Computed values

Formula & Method & Remark & Result & expt. \\
\hline
AlSb/GaSb interface (substrate: GaAs0.125Sb0.875(001)) & HSE06 + spin-orbit coupling & - & conduction-band offset (GaSb minus AlSb) -0.270 eV; valence-band offset (AlSb minus GaSb) -0.454 eV; calculated energy gap of AlSb 1.364 eV; calculated energy gap of GaSb 0.640 eV & the interface of GaSb with AlSb: conduction band offset 0.5 eV (AlSb's edge is the higher, superlattice), valence band offset 0.4 eV (in size, superlattice, photoemission) \\
Cd0.8125Mg0.1875Se0.375Te0.625/CdTe interface (substrate: CdTe(001)) & HSE06 + spin-orbit coupling & - & conduction-band offset (CdTe minus Cd0.8125Mg0.1875Se0.375Te0.625) 0.116 eV; valence-band offset (Cd0.8125Mg0.1875Se0.375Te0.625 minus CdTe) -0.192 eV; calculated energy gap of Cd0.8125Mg0.1875Se0.375Te0.625 1.342 eV; calculated energy gap of CdTe 1.266 eV & - \\
AlAs1−xSbx (x = 0.0625)/AlxGa1−xAs (x = 0.375) interface (substrate: Al0.375Ga0.625As(001)) & HSE06 + spin-orbit coupling & - & conduction-band offset (Al0.375Ga0.625As minus AlAs0.9375Sb0.0625) 0.222 eV; valence-band offset (AlAs0.9375Sb0.0625 minus Al0.375Ga0.625As) -0.202 eV; calculated energy gap of AlAs0.9375Sb0.0625 1.787 eV; calculated energy gap of Al0.375Ga0.625As 1.807 eV & - \\
ZnTe/In0.875Al0.125As on ZnTe(110) & HSE06 + spin-orbit coupling & this method failed a lab check: barrier for electrons & conduction-band offset (In0.875Al0.125As minus ZnTe) -1.444 eV & - \\
Si0.5625Ge0.40625Sn0.03125/Si interface (substrate: Si(001)) & HSE06 + spin-orbit coupling & - & conduction-band offset (Si minus Si0.5625Ge0.40625Sn0.03125) -0.130 eV; valence-band offset (Si0.5625Ge0.40625Sn0.03125 minus Si) 0.534 eV; calculated energy gap of Si0.5625Ge0.40625Sn0.03125 0.719 eV; calculated energy gap of Si 1.123 eV & - \\
CdxMg1−xTe (x = 0.75)/Hg0.3125Cd0.625Mg0.0625Te interface (substrate: CdTe(001)) & HSE06 + spin-orbit coupling & - & conduction-band offset (Hg0.3125Cd0.625Mg0.0625Te minus Cd0.75Mg0.25Te) -0.581 eV; valence-band offset (Cd0.75Mg0.25Te minus Hg0.3125Cd0.625Mg0.0625Te) -0.272 eV; calculated energy gap of Cd0.75Mg0.25Te 1.643 eV; calculated energy gap of Hg0.3125Cd0.625Mg0.0625Te 0.790 eV & - \\
AlAs1−xPx (x = 0.5)/AlxGa1−xAs (x = 0.75) interface (substrate: GaAs(001)) & HSE06 + spin-orbit coupling & - & conduction-band offset (Al0.75Ga0.25As minus AlAs0.5P0.5) 0.367 eV; valence-band offset (AlAs0.5P0.5 minus Al0.75Ga0.25As) -0.328 eV; calculated energy gap of AlAs0.5P0.5 1.923 eV; calculated energy gap of Al0.75Ga0.25As 1.961 eV & - \\
Si1−xGex (x = 0.9375)/Si1−xGex (x = 0.8125) interface (substrate: Si0.0625Ge0.9375(001)) & HSE06 + spin-orbit coupling & - & conduction-band offset (Si0.1875Ge0.8125 minus Si0.0625Ge0.9375) -0.003 eV; valence-band offset (Si0.0625Ge0.9375 minus Si0.1875Ge0.8125) 0.079 eV; calculated energy gap of Si0.0625Ge0.9375 0.783 eV; calculated energy gap of Si0.1875Ge0.8125 0.859 eV & - \\
AlxGa1−xSb (x = 0.5625)/AlAs1−xSbx (x = 0.9375) interface (substrate: InAs(001)) & HSE06 + spin-orbit coupling & - & conduction-band offset (AlAs0.0625Sb0.9375 minus Al0.5625Ga0.4375Sb) 0.000 eV; valence-band offset (Al0.5625Ga0.4375Sb minus AlAs0.0625Sb0.9375) 0.241 eV; calculated energy gap of Al0.5625Ga0.4375Sb 1.224 eV; calculated energy gap of AlAs0.0625Sb0.9375 1.465 eV & - \\
Al0.125Ga0.875P0.625Sb0.375/GaAs interface (substrate: GaAs(001)) & HSE06 + spin-orbit coupling & - & conduction-band offset (GaAs minus Al0.125Ga0.875P0.625Sb0.375) -0.329 eV; valence-band offset (Al0.125Ga0.875P0.625Sb0.375 minus GaAs) 0.222 eV; calculated energy gap of Al0.125Ga0.875P0.625Sb0.375 1.411 eV; calculated energy gap of GaAs 1.304 eV & - \\
Zn0.875Mg0.125S/ZnS on ZnS(001) & HSE06 + spin-orbit coupling & - & conduction-band offset (ZnS minus Zn0.875Mg0.125S) 0.023 eV; valence-band offset (Zn0.875Mg0.125S minus ZnS) -0.107 eV; calculated energy gap of Zn0.875Mg0.125S 3.471 eV; calculated energy gap of ZnS 3.388 eV & - \\
β-(AlxGa1−x)2O3 (x = 0.375)/β-Al1.5In0.25Ga0.25O3 interface (substrate: β-Al0.75Ga1.25O3(010)) & a dielectric-dependent hybrid + spin-orbit coupling & - & conduction-band offset (β-Al1.5In0.25Ga0.25O3 minus β-Al0.75Ga1.25O3) 0.165 eV; calculated energy gap of β-Al0.75Ga1.25O3 5.973 eV; calculated energy gap of β-Al1.5In0.25Ga0.25O3 6.346 eV & - \\